Calculated properties

| compound | symmetry | case | functional | result |
|---|---|---|---|---|
| tetragonal WCrN | #129 | - | HSE06 | theoretical band gap 0.00 eV |
| monoclinic ordered CdSe<sub>0.75</sub>Te<sub>0.25</sub> | #8 | - | Stillinger-Weber (force field) | volume 29.2 Å³ per atom |
| rhombohedral MgZn<sub>3</sub>S<sub>2</sub>Se<sub>2</sub> | #160 | uniaxial strain ε = -1% along [0001] | MACE-MPA-0 (machine-learned potential) | energy relative to the unstrained cell 0.669 meV/atom; uniaxial stress, positive in tension -0.936 GPa |
| MgAg2SnSe4 | I-42m | - | r2SCAN | lowest optical phonon at the zone centre (negative if imaginary) 35.11 cm⁻¹ |